DFT results

At the HSE06 level, the (100) surface of FrCdP (P4/nmm) (6.7 Å film) shows a mean nearest-neighbour (NN) spacing of 2.936 Å, a slab thickness between the outermost nuclei of 5.092 Å and a shortest interatomic distance d<sub>min</sub> of 2.510 Å.

At the r2SCAN+D3(BJ) level, a sheet of Nb2Se3 (P3m1) (3 layers) shows a mean nearest-neighbour (NN) spacing of 2.592 Å, a height difference Δz between the highest and lowest atoms of 26.56 Å and an average spacing between neighboring layers of 9.871 Å.

At the HSE06 level, the (100) surface of CdHg<sub>2</sub>S<sub>3</sub> (Imm2) (film thickness 4.1 Å) shows a mean nearest-neighbour (NN) spacing of 2.461 Å, a slab thickness between the outermost nuclei of 2.429 Å and a shortest interatomic distance d<sub>min</sub> of 2.460 Å.

According to r2SCAN, the (001) surface of W<sub>2</sub>Mo (Cmcm) (film thickness 11.1 Å) has a mean nearest-neighbour (NN) spacing of 2.682 Å, a slab thickness between the outermost nuclei of 8.804 Å and a shortest interatomic distance d<sub>min</sub> of 2.661 Å.

At the HSE06 level, the (100) surface of YAgS2 (P2/m) (19.4 Å film) shows a mean nearest-neighbour (NN) spacing of 2.567 Å, a slab thickness between the outermost nuclei of 18.15 Å and a shortest interatomic distance d<sub>min</sub> of 2.487 Å.

According to PBEsol, the (100) surface of MgCd4O5 (I-4) (15.7 Å film) has a mean nearest-neighbour (NN) spacing of 2.060 Å, a slab thickness between the outermost nuclei of 14.68 Å and a shortest interatomic distance d<sub>min</sub> of 1.939 Å.

At the r2SCAN level, the (100) surface of MnFe<sub>2</sub>B (I-4) (film thickness 8.3 Å) shows a mean nearest-neighbour (NN) spacing of 2.117 Å, a slab thickness between the outermost nuclei of 7.925 Å and a shortest interatomic distance d<sub>min</sub> of 2.032 Å.

At the r2SCAN level, the (010) surface of Ti2WMoC4 (C2/m) (7.6 Å film) shows a mean nearest-neighbour (NN) spacing of 2.084 Å, a slab thickness between the outermost nuclei of 6.227 Å and a shortest interatomic distance d<sub>min</sub> of 2.003 Å.

At the HSE06 level, the (100) surface of MgCd<sub>4</sub>Se<sub>5</sub> (I-4) (film thickness 9.6 Å) shows a mean nearest-neighbour (NN) spacing of 2.526 Å, a slab thickness between the outermost nuclei of 9.185 Å and a shortest interatomic distance d<sub>min</sub> of 2.442 Å.

According to r2SCAN, the (110) surface of RuIr4 (I4/m) (4.3 Å film) has a mean nearest-neighbour (NN) spacing of 2.566 Å, a slab thickness between the outermost nuclei of 3.101 Å and a shortest interatomic distance d<sub>min</sub> of 2.560 Å.

According to r2SCAN, the (11-20) surface of SnGeSeTe (R3m) (film thickness 6.3 Å) has a mean nearest-neighbour (NN) spacing of 2.642 Å, a slab thickness between the outermost nuclei of 4.208 Å and a shortest interatomic distance d<sub>min</sub> of 2.533 Å.

At the PBEsol level, a (10-10)-oriented surface of NbWMn4 (P-3m1) (12.2 Å thick film) (remark: doubtful: the cells may be in different spin or electronic states, so their differences needn't come from the stated change) shows a mean nearest-neighbour (NN) spacing of 2.393 Å, a slab thickness between the outermost nuclei of 10.83 Å and a shortest interatomic distance d<sub>min</sub> of 2.148 Å.

At the r2SCAN level, the (001) surface of SrCa<sub>3</sub>Rh (P-1) (film thickness 14.1 Å) shows a mean nearest-neighbour (NN) spacing of 2.799 Å, a slab thickness between the outermost nuclei of 13.59 Å and a shortest interatomic distance d<sub>min</sub> of 2.629 Å.

At the r2SCAN level, the (001) surface of Sr5O4 (I4/m) (10.4 Å film) shows a mean nearest-neighbour (NN) spacing of 2.493 Å, a slab thickness between the outermost nuclei of 7.980 Å and a shortest interatomic distance d<sub>min</sub> of 2.451 Å.

According to PBEsol, the (110) surface of RhCo<sub>2</sub>Al<sub>3</sub> (P4/mmm) (film thickness 4.1 Å) has a mean nearest-neighbour (NN) spacing of 2.454 Å, a slab thickness between the outermost nuclei of 2.428 Å and a shortest interatomic distance d<sub>min</sub> of 2.442 Å.

According to PBEsol, a (100)-oriented film of TaVMo (thickness: approx. 8 Å, indexing: ordered cell, substitution: Nb for outermost V) has a mean nearest-neighbour (NN) spacing of 2.593 Å, a height difference Δz between the highest and lowest atoms of 6.295 Å and a nearest-neighbour separation between a substitutional atom and the host film of 2.549 Å.